Computed values

DFT-PBEsol gives Ti_Ir at the Σ5 (310)[001] STGB of CsCl-type IrAl (solute coverage of one atom per 0.85 nm²) (remark: not checked against measurements) a segregation energy at the most stable site, relative to a substitutional site in bulk IrAl (negative = favorable segregation) of -1.42 eV.